Q: What does DD-PBE0 give for the point defect As(Se) (site 2 of 5) in Cd8S3Se5 (P3m1) (1/15 substitution) (remark: doubtful: the k-mesh, or the interpolation on it, may be too coarse)?
A: The net spin moment of the cell is 0.000 μB and the largest spin moment on one atom is 0.000 μB.

Task: estimate the r²SCAN result for the point defect Mn(Sn) in stannite-type SnZnAg2S4 (1/4 substitution).
Answer: net spin moment of the cell 3.001 μB and largest spin moment on one atom 3.708 μB

Task: estimate the r²SCAN result for the point defect Pb(Li) (next to 6 Cl) in Li4Cl3Br (Pm-3m) (1/32 substitution).
Answer: net spin moment of the cell 0.998 μB and largest spin moment on one atom 0.323 μB

Q: What does PBEsol give for N substituting for O (site 2 of 4) in Ti3SnO8 (P2) (1 in 32)?
A: The net spin moment of the cell is 1 μB and the largest spin moment on one atom is 0.576 μB.

Task: estimate the WC result for the neutral point defect Pb(Se) (next to 6 Sn) in Sn3Pb3S4Se2 (P3m1) (supercell of 36 atoms) (remark: doubtful).
Answer: net spin moment of the cell 0.444 μB and largest spin moment on one atom 0.144 μB

Task: estimate the MGGAC result for the point defect Se(Cl) (site 2 of 2) in NiCl2 (P6_3mc) (1/16 substitution).
Answer: net spin moment of the cell 14.99 μB and largest spin moment on one atom 1.639 μB

Q: What does r²SCAN give for the point defect Si(Al) (site 3 of 3) in Al6GaN7 (Imm2) (8.33% Si doping) (remark: doubtful)?
A: The net spin moment of the cell is 0.343 μB and the largest spin moment on one atom is 0.012 μB.

Task: estimate the r²SCAN+D3(BJ) result for Ti substituting for Sc (site 2 of 2) in Sc2CdSnO6 (R3) (1 in 8).
Answer: net spin moment of the cell 0.926 μB and largest spin moment on one atom 0.689 μB